With HSE06 on r2SCAN geometries, we obtain for an In atom (bonded to 6 O at 2.10 to 2.32 Å) in amorphous In-Ga-Zn oxide (In:Ga:Zn = 1:2:1) (defect-free, quenched sample 5) (remark: such values missed their lab check, which had only other elements; a learned potential made the glass) an indium-115 quadrupolar coupling C_Q of 240 MHz.